Compound  Space group  System  Theory  Remark  Electron band mass [m_e]
Sb₂Ge₃O₉  -  nanosheet  r2SCAN  -  5.35
KYHf₂O₆ (potassium yttrium hafnium oxide)  Amm2  -  SCAN  -  1.02
Hf3ZrO8  P-4m2  -1.6% biaxial strain in the (100) plane  PBEsol  -  0.85
K2NiF4-type MgRb₂F₄  I4/mmm  -  PBEsol  -  0.48
ZrGeSi2O8  C2/m  -  PBEsol  -  0.86
ZnSnO3  R32  -  PBEsol  -  0.18
Ge₂Sc₂SeTe₄  Cm  -  LDA  doubtful  0.60
PbKIClBr  Pmmm  -  PBEsol  -  0.15
Rb₂ScAgBr₆ (rubidium scandium silver bromide)  Fm3̄m  +4.5% biaxial strain in the (111) plane  optB88-vdW  -  0.54
ordered LiTa₀.₅Nb₀.₅O₃  R3  +2% biaxial strain in the (0001) plane  PBEsol  -  1.21
YSc₂GaN₄ (yttrium scandium gallium nitride)  I4/mmm  -  PBEsol  -  0.27
MgGeP₂ (magnesium germanium phosphide)  I4̄2d  -  LDA  doubtful  0.14